r²SCAN predicts that a Zn atom (bonded to 4 O; 2.47 Å from the defect) at interstitial H (charge +1; as a hydroxyl; nearest metals Zn at 2.5 Å, Ga at 2.6 Å, Zn at 2.6 Å, In at 2.6 Å and In at 2.8 Å) in low-density a-InGaZnO4 (ρ = 4.75 g/cm³) (remark: not checked against measurements; a learned potential made the glass; without the cell's charged background, about 0.2 eV higher per unit of positive charge; with the core hole its sign may differ) has an initial-state Zn 1s binding-energy shift (relative to its element's mean in the defect-free film) of 0.45 eV and an initial-state Zn 1s binding-energy shift (relative to the same atom without the defect) of 0.32 eV.